Calculated properties

| crystal | symmetry | system | functional | remark | result | experiment |
|---|---|---|---|---|---|---|
| lanthanum orthoarsenate | I4_1/amd, no. 141 | - | PBEsol0 | - | calculated VBM–CBM gap 6.75 eV | - |
| Pt2Co5NiGe4 | Fmm2, no. 42 | - | MACE-MPA-0 (machine-learned potential) | - | enthalpy of formation -0.17 eV per atom | - |
| alpha-PbO2-type GeO2 | Pbcn | +1.5% biaxial strain in the (001) plane, other dimensions held | HSEsol | - | calculated minimum direct band gap 3.506 eV | unstrained GeO2 (rutile, P42/mnm): band gap 4.6 eV |
| Mg6In2N | Fm-3m, no. 225 | - | DFT-LDA | doubtful | average DOS within approximately ±0.2 eV of the Fermi level 0.373 states/eV per atom | - |